## InGaSe3 in Cc
r2SCAN+D3(BJ)-ATM results
electron effective mass: 0.16 m_e

## Mg₂ZrTiO₆ in R3, rhombohedral
GGA-PBEsol results
electron effective mass: 3.99 m_e

## K₂HgTe₂ in C2/m, monoclinic
GGA-PBEsol results
electron effective mass: 0.27 m_e

## LaAuO₃ in P2₁/m, monoclinic
BEEF-vdW results
remark: doubtful
electron effective mass: 2.36 m_e